DFT results

Compound	Symmetry	Case	Method	Remark	Result
Ba₄PI₅	C2/m, monoclinic	-	DFT (PBEsol)	doubtful	mh* (harmonic average over directions) 2.809 mₑ
Mn₃Ni₂	P4/mmm, tetragonal	-	DFT-LDA	doubtful: it includes the strain energy of another functional's geometry	formation energy 0.23 eV per atom
TaMn₃Ge₂C₂	P3m1, trigonal	-	AM05	doubtful: it includes the strain energy of another functional's geometry	formation energy -0.20 eV per atom
Ga₃AlAs₃N	Pmm2, orthorhombic	-	GFN1-xTB (tight binding)	-	cell volume per atom 20.0 Å³/atom
3R-AgAlO₂	-	under 1.5 GPa pressure	DFT (PBEsol)	-	calculated minimum direct band gap 2.816 eV
AgZn₂Ga	R3m, rhombohedral	shear strain of +3.38% between the [11̄00] and [112̄0] directions	r2SCAN meta-GGA	-	density of states within about 0.2 eV of the Fermi energy 0.263 states/eV per atom; average Fermi velocity 10.35 10⁵ m/s; E_strained − E_unstrained 0.996 meV atom⁻¹; shear component of the stress tensor 0.586 GPa
Hf₂Zr₂C	P4/mmm, tetragonal	-	SevenNet-0 (machine-learned potential)	-	elastic stiffness c44 18.12 GPa; polycrystalline Poisson's ratio ν (Hill average) 0.371; vL (polycrystal) 4.422 km s⁻¹; shear sound speed (polycrystalline) 2.000 km s⁻¹; Debye characteristic temperature from elastic data 250.2 K
SrP2O6	P-31m	-	DFT (PBEsol)	-	elastic stiffness c33 211.6 GPa; elastic stiffness c44 56.97 GPa; polycrystalline Poisson's ratio ν (Hill average) 0.261; vL (polycrystal) 8.004 km s⁻¹; shear sound speed (polycrystalline) 4.551 km s⁻¹; Debye characteristic temperature from elastic data 680.4 K
SrLaPd2Sb2	P-3m1	-	DFT (PBEsol)	without LO-TO splitting	highest phonon wavenumber at q = 0 (without LO–TO splitting) 199 cm^-1
ordered Cs₁.₂₅K₀.₇₅S₀.₅Se₀.₅	Cm, monoclinic	ε_[100] = +2.4%, uniaxial	r2SCAN meta-GGA	-	cell parameter a 19.34 Å; b-axis lattice constant 5.649 Å; lattice constant c 9.791 Å; theoretical density 3.167 g cm⁻³; mean nearest-neighbour distance 3.431 Å; shortest S–neighbor distance in the first coordination shell 3.313 Å
In4N3As	P3m1	-2.4% uniaxial strain along [0001]	r2SCAN meta-GGA	-	E_strained − E_unstrained 4.526 meV atom⁻¹; uniaxial normal stress (compression negative) -3.360 GPa
TiTaWAg	P4mm, tetragonal	-	vdW-DF2	-	calculated electronic band gap 0.00 eV